First-principles data

## In4Se8Sn (#81)
r2SCAN+rVV10 results
compression modulus: 29 GPa

## La3InO6 (Cmc21)
DFT-r2SCAN results
compression modulus: 119 GPa

## BaCoO6Te (#149)
r2SCAN+U+rVV10 results
compression modulus: 108 GPa

## Cu3Si (tricopper silicide) (#194)
DFT-r2SCAN results
compression modulus: 165 GPa

## Pd9Sn2Ta (#123)
DFT-r2SCAN results
compression modulus: 177 GPa

## ordered Ta0.5Nb0.5ON (#4)
DFT-r2SCAN results
compression modulus: 276 GPa

## N8RaSi6 (#44)
DFT-r2SCAN results
compression modulus: 174 GPa

## Pb5ZrTi4O15 (Cmm2)
DFT-r2SCAN results
compression modulus: 84 GPa